At the hybrid DFT (HSE06) level, Sn₂Pb₃Si₃ (tin lead silicide) (No. 38) (+1.5% equibiaxial strain in (001)) shows a calculated Eg of 0.00 eV.
According to hybrid DFT (HSE06), Ti6In2N (P-3m1) (at 3 GPa) has a calculated Eg of 0.00 eV.
At the GLLB-SC level, BaSrZrTiO₆ (No. 216) shows a calculated Eg of 4.75 eV.
At the vdW-DF3-opt2 level, Cu₂GaAlS₄ (copper gallium aluminum sulfide) (No. 82) shows a calculated Eg of 1.16 eV.